Calculated properties

CaCu6O8 in Fm-3m, Cl substituting for O, 1 in 32 by r2SCAN → unit-cell edge length a 9.217 angstrom, average distance from the dopant site to its 3 nearest neighbors 2.179 angstrom, ΔV_atom/V_atom 2.265 %
Ti2Mo in I4/mmm, Zr replacing Ti, 1 in 18 by r2SCAN → unit-cell edge length a 3.225 angstrom, cell length c 9.609 angstrom, average distance from the dopant site to its 14 nearest neighbors 3.030 angstrom, ΔV_atom/V_atom 1.351 %
Mg3Rh3In in R-3m by r2SCAN → unit-cell edge length a 8.806 angstrom, cell length c 5.362 angstrom
Nb10Ga6C in P-31m by r2SCAN → unit-cell edge length a 7.742 angstrom, cell length c 5.272 angstrom
Ni3Al8 in C2/m by PBEsol → unit-cell edge length a 8.522 angstrom, lattice parameter b 3.697 angstrom, cell length c 9.844 angstrom
Ta2NiAl3 in R-3m, Cu replacing Ni, 1 in 4 by r2SCAN → unit-cell edge length a 5.082 angstrom, cell length c 11.81 angstrom, average distance from the dopant site to its 6 nearest neighbors 2.487 angstrom, ΔV_atom/V_atom 0.439 %
SrNiCuGa in R3m, Zn replacing Cu, 1 in 8 by r2SCAN → unit-cell edge length a 4.199 angstrom, cell length c 15.81 angstrom, average distance from the dopant site to its 6 nearest neighbors 2.510 angstrom, ΔV_atom/V_atom 0.604 %
Ruddlesden-Popper Ba2SnO4 in I4/mmm, Ag substituting for Sn, 1 in 5 by r2SCAN → unit-cell edge length a 4.175 angstrom, cell length c 13.21 angstrom, average distance from the dopant site to its 6 nearest neighbors 2.102 angstrom, ΔV_atom/V_atom 0.055 %
BaAuGe in P-6m2 by r2SCAN → unit-cell edge length a 4.454 angstrom, cell length c 4.935 angstrom, mass density 7.970 g/cm3, mean NN distance 2.902 angstrom, separation of the closest pair of atoms 2.572 angstrom
cobalt monosulfide in P-3m1, Bi replacing Co, 1 in 18 by r2SCAN → unit-cell edge length a 3.536 angstrom, cell length c 5.313 angstrom, average distance from the dopant site to its 8 nearest neighbors 2.722 angstrom, ΔV_atom/V_atom 16.74 %
chalcopyrite zinc tin antimonide by r2SCAN → unit-cell edge length a 6.311 angstrom, cell length c 12.67 angstrom [expt.: a = 6.273, c = 12.546 Å (chalcopyrite, 298 K)]
GdAg2 in I4/mmm by PBEsol → unit-cell edge length a 3.693 angstrom, cell length c 9.232 angstrom, mass density 9.838 g/cm3, mean NN distance 2.987 angstrom, separation of the closest pair of atoms 2.972 angstrom [expt.: a = 3.726 Å (C11 type)]
Y6In2N in Fm-3m, Tl replacing In, 1 in 8 by r2SCAN → unit-cell edge length a 9.714 angstrom, average distance from the dopant site to its 12 nearest neighbors 3.442 angstrom, ΔV_atom/V_atom -0.033 %
ordered PbS0.75Se0.25 in Pmm2 by rVV10 → unit-cell edge length a 4.296 angstrom, lattice parameter b 8.596 angstrom, cell length c 6.105 angstrom
WMoSe3Te in P-3m1, In replacing W, 25% In by r2SCAN+D3(BJ) → unit-cell edge length a 3.381 angstrom, cell length c 26.91 angstrom, average distance from the dopant site to its 6 nearest neighbors 2.866 angstrom, ΔV_atom/V_atom 2.451 %
Ra2LaMoO6 in I4/mmm by r2SCAN → unit-cell edge length a 6.147 angstrom, cell length c 8.692 angstrom
Ti4C2GeSn in P-6m2, Zn replacing Sn, 1 in 4 by r2SCAN → unit-cell edge length a 3.110 angstrom, cell length c 13.31 angstrom, average distance from the dopant site to its 12 nearest neighbors 3.015 angstrom, ΔV_atom/V_atom -1.087 %
Y5Pd4In in P4/mmm by PBEsol → unit-cell edge length a 3.491 angstrom, cell length c 17.81 angstrom, mass density 7.535 g/cm3, mean NN distance 3.018 angstrom, separation of the closest pair of atoms 2.985 angstrom
manganese carbodiimide in R-3m, As replacing N, 1 in 16 by r2SCAN → unit-cell edge length a 3.390 angstrom, cell length c 14.47 angstrom, average distance from the dopant site to its nearest neighbor 1.716 angstrom, ΔV_atom/V_atom 5.346 %
PtIn6 in P4/mmm, Co replacing Pt, 1 in 4 by r2SCAN → unit-cell edge length a 4.560 angstrom, cell length c 8.121 angstrom, average distance from the dopant site to its 8 nearest neighbors 2.693 angstrom, ΔV_atom/V_atom -1.399 %
MgYSc4 in P4/mmm by r2SCAN → unit-cell edge length a 3.413 angstrom, cell length c 13.31 angstrom, mass density 3.139 g/cm3, mean NN distance 3.231 angstrom, separation of the closest pair of atoms 3.164 angstrom
HfPtSi in Pnma, Al replacing Pt, 1 in 8 by r2SCAN → unit-cell edge length a 6.537 angstrom, lattice parameter b 3.898 angstrom, cell length c 7.549 angstrom, average distance from the dopant site to its 12 nearest neighbors 2.819 angstrom, ΔV_atom/V_atom 0.167 %
MgLaYAg in P4mm, Zn replacing Mg, 1 in 8 by r2SCAN → unit-cell edge length a 3.774 angstrom, cell length c 7.609 angstrom, average distance from the dopant site to its 14 nearest neighbors 3.491 angstrom, ΔV_atom/V_atom -1.160 %
SrMg9Y2 in C2/m, Ca replacing Mg (site 2 of 3), 1 in 27 by PBEsol → unit-cell edge length a 10.59 angstrom, lattice parameter b 6.114 angstrom, cell length c 10.50 angstrom, average distance from the dopant site to its 6 nearest neighbors 3.206 angstrom, ΔV_atom/V_atom 1.603 %